We ran PBEsol on a neutral platinum vacancy (V_Pt) (site 2 of 2) in Fe₁₂Pt₃Pd (I4/mmm) (vs. pure elements, 32 atoms/cell) and found that its formation energy is 3.1 eV.